Computed values

Task: estimate the PBEsol+DMFT result for Pb2CuZnO4 in P4/mmm.
Answer: largest screened d-shell local moment in the paramagnetic phase 0.792 μB and largest unscreened (instantaneous) d-shell local moment 0.919 μB

Task: estimate the PBEsol+DMFT result for Fe2B in C2/m.
Answer: largest screened d-shell local moment in the paramagnetic phase 1.234 μB, largest unscreened (instantaneous) d-shell local moment 2.080 μB and mass enhancement m*/m 3.131

Q: What does PBEsol+DMFT give for BaVN3 in Cmcm (at 4 GPa)?
A: The largest screened d-shell local moment in the paramagnetic phase is 0.046 μB and the largest unscreened (instantaneous) d-shell local moment is 1.627 μB.

Task: estimate the PBEsol+DMFT result for nickel niobate in C2/m.
Answer: largest screened d-shell local moment in the paramagnetic phase 1.894 μB and largest unscreened (instantaneous) d-shell local moment 1.926 μB

Task: estimate the PBEsol+DMFT result for Ag2GeMoN4 in I-4.
Answer: largest screened d-shell local moment in the paramagnetic phase 0.086 μB and largest unscreened (instantaneous) d-shell local moment 1.656 μB

Q: What does PBEsol+DMFT give for MnAu in P4/mmm?
A: The largest screened d-shell local moment in the paramagnetic phase is 3.894 μB and the largest unscreened (instantaneous) d-shell local moment is 3.974 μB.

Q: What does PBEsol+DMFT give for Sc2TiSe4 in Cmmm (lattice parameters set to Sc2HfSe4 values)?
A: The largest screened d-shell local moment in the paramagnetic phase is 0.881 μB, the largest unscreened (instantaneous) d-shell local moment is 1.682 μB and the mass enhancement m*/m is 1.805.

Q: What does PBEsol+DMFT give for NbLiCu4 in F-43m?
A: The largest screened d-shell local moment in the paramagnetic phase is 0.441 μB, the largest unscreened (instantaneous) d-shell local moment is 1.926 μB and the mass enhancement m*/m is 1.175.

Q: What does PBEsol+DMFT give for 2H-copper aluminum oxide ((10-10) biaxial strain, ε = -0.8%)?
A: The largest screened d-shell local moment in the paramagnetic phase is 0.003 μB and the largest unscreened (instantaneous) d-shell local moment is 0.370 μB.

Task: estimate the PBEsol+DMFT result for TiNi5Sb in P4/mmm.
Answer: largest screened d-shell local moment in the paramagnetic phase 0.075 μB, largest unscreened (instantaneous) d-shell local moment 1.604 μB and mass enhancement m*/m 1.297

Q: What does PBEsol+DMFT give for full-Heusler CrCo2In (lattice parameters set to TiCo2In values)?
A: The largest screened d-shell local moment in the paramagnetic phase is 3.470 μB and the largest unscreened (instantaneous) d-shell local moment is 3.738 μB.

Q: What does PBEsol+DMFT give for TaNiCuAl in F-43m?
A: The largest screened d-shell local moment in the paramagnetic phase is 0.036 μB, the largest unscreened (instantaneous) d-shell local moment is 1.017 μB and the mass enhancement m*/m is 1.092.